Calculated properties

r²SCAN+rVV10 gives the reaction MoOCl4 → MoOCl3* + Cl* at a full inhibitor layer of bis(dimethylamino)dimethylsilane (bound by SiMe2(NMe2)2 → SiC4H12N* + C2H6N*; 1.3 per nm²), less one molecule per cell, on bare W(110) slab (slab cell with a surface area of 1.48 nm²) (remark: not checked against measurements) an energy change of reaction from isolated reactants to adsorbed products of -7.24 eV.

rev-vdW-DF2 predicts that CHCO(ads) → CH(ads) + CO(ads) on Rh(111) (remark: not checked against measurements) has a surface reaction energy ΔE, each adsorbate in its own cell of -1.19 eV.

rev-vdW-DF2 predicts that *NH2 + *O → *NH + *OH on Ru(0001) (remark: not checked against measurements) has a surface reaction energy ΔE, each adsorbate in its own cell of 0.05 eV.

r²SCAN+rVV10 predicts that the reaction Ge-O + H2 → Ge-H + H-O of one molecule with one Ge-O bond in amorphous phase of GeO2 (attack on Ge bonded to 4 O, cleaving one typical 1.74 Å bond to O that bridges 2 Ge at 126°) (remark: this method missed its lab check on reaction energies; a learned potential made the glass; reducing the cations instead may be far more favourable) has an E(product) − E(empty glass) − E(free molecule) of 0.28 eV.

rev-vdW-DF2 gives *CH2NC + *O → *CHNC + *OH on Mo(111) (remark: not checked against measurements) a surface reaction energy ΔE, each adsorbate in its own cell of 0.30 eV.

ωB97M-V//r²SCAN+rVV10 predicts that the reaction O-H* + Ru(tmm)(CO)3 → O-Ru(CO)3(tmm·H)* (Ru(tmm)(CO)3 = tricarbonyl(trimethylenemethane)ruthenium) at a full inhibitor layer of CF3COOH (bound by CF3COOH + OH* → C2O2F3* + H2O; 3.4 per nm²) on a-SiO2 slab with 4.1 surface OH per nm² (slab cell with a surface area of 1.45 nm²) (remark: not checked against measurements; one patch of a glass that a learned potential made; the slab has a lower form) has an energy change of reaction from isolated reactants to adsorbed products of 0.91 eV.

RPBE//rev-vdW-DF2 predicts that the Langmuir–Hinshelwood reaction of Ta(NH2)I5* with H* yielding Ta(NH2)I4* and HI* on N-terminated epsilon-TaN(10-11) (remark: this method puts whole depositions too far uphill) has a surface reaction energy ΔE, each adsorbate in its own cell of -0.57 eV.

r²SCAN+rVV10 gives the reaction Ru(tmm)(CO)3 → Ru(tmm)(CO)2* + CO* (Ru(tmm)(CO)3 = tricarbonyl(trimethylenemethane)ruthenium) at a full inhibitor layer of trimethoxy(propyl)silane (bound by Si(nPr)(OMe)3 → SiC6H15O3* + ½ H2; 1.8 per nm²) on bare Pt(111) slab (slab cell with a surface area of 1.67 nm²) (remark: not checked against measurements; the inhibitors move aside, over an unknown barrier) an energy change of reaction from isolated reactants to adsorbed products of -0.97 eV.

optB88-vdW//rev-vdW-DF2 predicts that the reaction C2H4* → 2 CH2* on N/Ti-terminated TiN(100) (remark: not checked against measurements) has a surface reaction energy ΔE, each adsorbate in its own cell of 2.01 eV.

rev-vdW-DF2 on r²SCAN+rVV10 geometries predicts that the reaction Si-F + NH3 → Si-NH2 + HF of one molecule with one Si-F bond in fluorine-doped silicate glass (SiOF) with 7 at% F (Si36F8O68 supercell) (one representative site, reacting bond 1.58 Å, attacked Si coordinated by F (1.58 Å) and 3 O (1.60, 1.62, 1.62 Å), leaving F by 1 Si) (remark: the same calculation in r2SCAN+rVV10 missed its lab check on reaction energies; the glass is a bond-switching model) has a ΔE_rxn (vs. free molecule + empty glass, by-product removed to the gas phase, negative = favourable) of 0.73 eV.

optB88-vdW//rev-vdW-DF2 predicts that CH3CCH(a) → CH2CCH(a) + H(a) on the (110) face of CsCl-prototype RuSi terminated by both Ru and Si (remark: not checked against measurements) has a surface reaction energy ΔE, each adsorbate in its own cell of 0.44 eV.

optB88-vdW//rev-vdW-DF2 predicts that the reaction Si(CH3)(OC(CF3)(CHC(CF3)(O)))* → hfac* + SiCH3* on Ir(111) (hfac: hexafluoroacetylacetonate) (remark: not checked against measurements) has a surface reaction energy ΔE, each adsorbate in its own cell of 0.38 eV.

rev-vdW-DF2 gives the reaction Rh(Me-amd)* → Rh* + Me-amd* on Si-terminated MnP-type RhSi(011) (axes b < a < c) (Me-amd: N,N'-dimethylacetamidinate) (remark: this method puts whole depositions too far uphill) a surface reaction energy ΔE, each adsorbate in its own cell of 0.30 eV.

r²SCAN+rVV10//rev-vdW-DF2 gives the reaction Ir(acac)2* → Ir(CH3C(O)CHC(CH2)O)(acac)* + H* on Si-terminated IrSi(011) (axes b < a < c) (acac: acetylacetonate) (remark: this method puts whole depositions too far uphill) a surface reaction energy ΔE, each adsorbate in its own cell of -0.34 eV.

optB88-vdW//rev-vdW-DF2 predicts that the reaction SiH4* + Cl* → SiH3* + HCl* on Si-terminated ZrSi2(021) (axes c < a < b) (remark: not checked against measurements) has a surface reaction energy ΔE, each adsorbate in its own cell of 0.72 eV.

rev-vdW-DF2 predicts that the reaction cyclo[CH2CH2CH2CHCH]* → cyclo[CH2CH2CHCHCH]* + H* on Al-terminated Al3Ti(110) (remark: not checked against measurements) has a surface reaction energy ΔE, each adsorbate in its own cell of 0.22 eV.

rev-vdW-DF2 gives the step in which adsorbed TaCl5 and adsorbed AlCl2 react to give adsorbed TaCl4 and adsorbed AlCl3 on Al-terminated Al3Ta(110) (remark: this method puts whole depositions too far uphill; the program warned about an electronic state) a surface reaction energy ΔE, each adsorbate in its own cell of -1.44 eV.

rev-vdW-DF2//r²SCAN+rVV10 predicts that the reaction O-H* + HfCp(NMe2)3 → O-Hf(C5H5)(NMe2)2* + HNMe2 (HfCp(NMe2)3 = (cyclopentadienyl)tris(dimethylamido)hafnium) at a full inhibitor layer of butylamine (bound by BuNH2 + OH* → C4H10N* + H2O; 4.2 per nm²) on a-HfO2 slab with 6.7 surface OH per nm² (slab cell with a surface area of 1.19 nm²) (remark: not checked against measurements; a surface atom is drawn up, over an unknown barrier; one patch of a glass that a learned potential made; the separated products may be too high) has a reaction energy including product desorption, relative to the separated reactants of 1.81 eV.

optB88-vdW//rev-vdW-DF2 predicts that the reaction cyclo[C(CH2CH3)(SiH)CHCHCHCH]* → cyclo[C(CH2CH3)(Si)CHCHCHCH]* + H* on Ni-terminated δ-Ni2Si(100) (axes b < a < c) (remark: not checked against measurements) has a surface reaction energy ΔE, each adsorbate in its own cell of -0.16 eV.

RPBE//r²SCAN+rVV10 gives the reaction Hf(NEtMe)4 → Hf(NEtMe)3* + NEtMe* (Hf(NEtMe)4 = tetrakis(ethylmethylamido)hafnium) on bare Cu(100) slab (slab cell with a surface area of 1.01 nm²) (remark: not checked against measurements) a reaction energy with the products still adsorbed and the surface annealed, referenced to the separated reactants of 1.57 eV.

HSE06-D3(BJ)//r²SCAN+rVV10 predicts that the etch step (*Si)3SiH + Cl2(g) → (*Si)2SiHCl + *SiCl (Cl2 breaking the Si-Si back bond) on (111) surface of silicon with one H atop every top-layer Si atom (A = 1.15 nm² per surface cell) (remark: not checked against measurements; a ligand bridges two atoms, which the equation doesn't show; other bonds change too) has a product energy with respect to the separated reactants of -0.54 eV.

r²SCAN+rVV10 predicts that the reaction Si-CH3 + H2 → Si-H + CH4 of one molecule with one Si-CH3 bond in organosilicate glass (SiCOH) with two methyl groups to three Si (modelled as Si27C18O45H54) (at one 1.83 Å bond picked as typical, with the attacked Si bonded to 3 O and 1 C, and the leaving C to 3 H and 1 Si at angles of 109°, 110° and 113° to the bond) (remark: this method missed its lab check on reaction energies; the glass is a bond-switching model) has a ΔE_rxn (vs. free molecule + empty glass, by-product removed to the gas phase, negative = favourable) of -0.02 eV.

ωB97M-V//r²SCAN+rVV10 gives the reaction Br* + H* → HBr(g) (recombinative desorption) at two neighbouring atoms of a step's edge (Si-Br and Si-H) on H-covered 4H-SiC(000-1) with bilayer steps, apart from the reacting sites (lateral cell area of 2.62 nm²) (remark: not checked against measurements; a structure isn't fully relaxed; its electronic state is in doubt) a ΔE to the non-interacting products (reaction energy) of 4.60 eV and an energy cost of desorbing the gaseous product from the surface of 0.22 eV.

ωB97M-V//r²SCAN+rVV10 predicts that the reaction SiH2(g) + Cl* → SiH2Cl* (insertion in a surface bond) at a surface Ge atom on Cl-covered Ge(110) (lateral cell area of 1.36 nm²) (remark: not checked against measurements; a structure isn't fully relaxed; includes the strain of a crowded layer) has an E_rxn (product vs. separated reactants) of -3.22 eV.

RPBE//rev-vdW-DF2 predicts that the surface reaction Al(N(CH3)2)2Cl(ads) → Al(N(CH3)2)Cl(ads) + N(CH3)2(ads) on Al3Sc(111) with mixed Al/Sc termination (remark: this method puts whole depositions too far uphill) has a surface reaction energy ΔE, each adsorbate in its own cell of 0.01 eV.

rev-vdW-DF2//r²SCAN+rVV10 gives the reaction Mo(CO)6 → Mo(CO)5* + CO on amorphous MoO3 with 4.1 OH/nm² (model of the native oxide on Mo) (slab cell with a surface area of 1.46 nm²) (remark: not checked against measurements; one patch of a glass that a learned potential made) a reaction energy including product desorption, relative to the separated reactants of 0.36 eV.

RPBE//rev-vdW-DF2 gives the Langmuir–Hinshelwood step Ru(CH3CH(CH2)CH3)Cl(CO)3(ad) + H(ad) → RuCl(CO)3(ad) + CH3CH(CH3)CH3(ad) on RuAl(100) with Al termination (remark: this method puts whole depositions too far uphill) a surface reaction energy ΔE, each adsorbate in its own cell of -0.99 eV.

optB88-vdW//rev-vdW-DF2 gives C2H6* → 2 CH3* on Al/Ir-terminated IrAl(110) (remark: not checked against measurements) a surface reaction energy ΔE, each adsorbate in its own cell of 0.40 eV.

r²SCAN+rVV10//rev-vdW-DF2 gives Al(N(CH3)2)(acac)* dissociation into Al(acac)* and N(CH3)2* on Al/Ni-terminated NiAl(110) (acac: acetylacetonate) (remark: this method puts whole depositions too far uphill) a surface reaction energy ΔE, each adsorbate in its own cell of 1.07 eV.

r²SCAN+rVV10 predicts that the reaction [C4H8O]* + Mo(PhEt)2 → [C4H8O]Mo(PhEt)* + PhEt (Mo(PhEt)2 = bis(ethylbenzene)molybdenum) at a full inhibitor layer of butanal (bound by butanal → C4H8O*; 0.9 per nm²) on a-Si3N4 with 4.3 NH2/nm² and 4.3 NH/nm² (slab cell with a surface area of 1.16 nm²) (remark: not checked against measurements; its edge-sharing tetrahedra may be unusually reactive; one patch of a glass that a learned potential made; the slab has a lower form) has an energy change of reaction from isolated reactants to adsorbed products of 0.24 eV and a reaction energy including product desorption, relative to the separated reactants of 1.13 eV.

r²SCAN on r²SCAN+rVV10 geometries predicts that the reaction Si-H + HCl → Si-Cl + H2 of one molecule with one Si-H bond in amorphous SiCN:H with a hydrogen content of 39 at.% (simulation cell Si36N22C28H54) (at a representative 1.49 Å Si–H bond, with the attacked Si coordinated by 1 H, 2 N and 1 C, and the leaving H by 1 Si) (remark: the same calculation in r2SCAN+rVV10 missed its lab check on reaction energies; the glass is a bond-switching model) has a ΔE_rxn (vs. free molecule + empty glass, by-product removed to the gas phase, negative = favourable) of -0.74 eV.

rev-vdW-DF2//r²SCAN+rVV10 gives the etch step (*NH)2(*O)SiF + HF(g) + NH3(g) → (*NH)(*O)SiF2 + *NH2 + NH3(g) (HF breaking the Si-N back bond, with NH3 as the proton's relay) on amorphous Si2N2O surface with 1.7 NH2/nm², 3.4 OH/nm² and 3.4 NH/nm² (at the Si initially coordinated to one F (1.59 Å), one O (1.64 Å) and two N (1.69, 1.71 Å), cleavage of its 1.71 Å bond, 1.18 nm² surface cell) (remark: not checked against measurements; its edge-sharing tetrahedra may be unusually reactive; one patch of a glass that a learned potential made; one site of one small amorphous model; the surface is metastable, as it has a lower form) an energy of reaction for infinitely separated reactants and products of -1.15 eV, a reaction energy from separated reactants to adsorbed products of -1.53 eV and an energy required to desorb the volatile reaction product of 0.38 eV.